{"formula": "amorphous InGaZnO₄ cooled from the melt at 270 K/ps", "case": "In atom (bonded to 6 O at 2.14 to 2.30 Å), defect-free, quenched sample 7", "xc": "LAK on r2SCAN geometries", "remark": "such values missed their lab check, which had only other elements; a learned potential made the glass", "quadrupole coupling C_Q of ¹¹⁵In [MHz]": -134}